Simulation summary

LiF (space group Fm-3m), (110) surface, 12.9 Å film by DFT-PBE -> surface energy σ 0.75 J m-2 [measured: LiF (Fm-3m): surface energy 0.34 J/m² (single crystal)]